Calculated properties

According to MVS, BaAl2TiO6 (space group R-3) (R-3 order with 67% unlike pairs) has a theoretical Eg of 3.90 eV.
At the r2SCAN meta-GGA level, CoRhScSi2 (space group #22) shows a volume of 14.4 A^3/atom.